DFT results

## tetragonal LaZr2Cu (space group P4mm, #99)
r2SCAN results
atomic volume: 24 Å³ per atom

## monoclinic K3La2ErSe6 (space group C2/m, #12)
r²SCAN+rVV10 results
atomic volume: 31 Å³ per atom

## RbKRuF6 (space group P312)
r2SCAN results
atomic volume: 20 Å³ per atom

## tetragonal Sr2Ni4GeP3 (space group P4mm, #99)
r2SCAN results
atomic volume: 17 Å³ per atom

## orthorhombic CrRuIr2 (space group Pmm2, #25)
r2SCAN results
atomic volume: 14 Å³ per atom

## C7H5FO3 (space group P21/c)
r²SCAN+rVV10 results
atomic volume: 9 Å³ per atom

## tetragonal Ta2WRh (space group P4/mmm, #123)
r2SCAN results
atomic volume: 16 Å³ per atom

## Mg8Ga2Si (space group C2/m)
r2SCAN results
atomic volume: 20 Å³ per atom

## monoclinic Sr2LaNpO6 (space group P21/c, #14)
r2SCAN results
atomic volume: 16 Å³ per atom

## FeAsP (space group P21/c)
r2SCAN results
atomic volume: 14 Å³ per atom

## monoclinic Cs2SiTe2S (space group C2/m, #12)
r²SCAN+rVV10 results
atomic volume: 41 Å³ per atom

## NdBi(PO4)2 (space group I-4m2)
r2SCAN results
atomic volume: 13 Å³ per atom

## tetragonal TiFe3 (space group P4/mmm, #123)
r2SCAN results
atomic volume: 12 Å³ per atom

## Na3Sr2YbBiAs2 (space group Amm2)
r²SCAN+rVV10 results
atomic volume: 27 Å³ per atom

## orthorhombic MnCu4Au (space group Pmmm, #47)
r2SCAN results
atomic volume: 13 Å³ per atom

## orthorhombic Nb12InAl3 (space group Pmmm, #47)
r2SCAN results
atomic volume: 18 Å³ per atom

## tetragonal CaLaH5 (space group I41md, #109)
r2SCAN results
atomic volume: 12 Å³ per atom

## tetragonal Y3Sn2 (space group P4/mbm, #127)
r2SCAN results
atomic volume: 29 Å³ per atom

## CaPt3Ga6 (space group P21/m)
r2SCAN results
atomic volume: 18 Å³ per atom

## hexagonal Ti5AuSb3 (space group P63/mcm, #193)
r2SCAN results
atomic volume: 18 Å³ per atom

## monoclinic Sr2FeO4 (space group P21/c, #14)
r²SCAN+U results
atomic volume: 15 Å³ per atom

## NaH2F3 (space group Pnma)
r2SCAN results
atomic volume: 11 Å³ per atom

## Ba2Ag2Br (space group R-3m)
r²SCAN+rVV10 results
atomic volume: 34 Å³ per atom

## tetragonal Y2Pd3AuSn4 (space group P-4m2, #115)
r2SCAN results
atomic volume: 22 Å³ per atom

## orthorhombic Rh2TaSi (space group Cmcm, #63)
r2SCAN results
atomic volume: 14 Å³ per atom

## hexagonal TiPdZn (space group P63/mmc, #194)
r2SCAN results
atomic volume: 15 Å³ per atom

## hexagonal Y10In3Sn3 (space group P-62m, #189)
r2SCAN results
atomic volume: 29 Å³ per atom

## Ba8As4Br3Cl (space group R-3m)
r²SCAN+rVV10 results
atomic volume: 38 Å³ per atom

## tetragonal RbTbTe4 (space group P4/nbm, #125)
r²SCAN+rVV10 results
atomic volume: 35 Å³ per atom

## tetragonal CaY2Ga9 (space group P4/mmm, #123)
r2SCAN results
atomic volume: 19 Å³ per atom

## tetragonal CaNbPd6 (space group P4/mmm, #123)
r2SCAN results
atomic volume: 16 Å³ per atom

## monoclinic Cs3ThNp2Se6 (space group C2/m, #12)
r²SCAN+rVV10 results
atomic volume: 34 Å³ per atom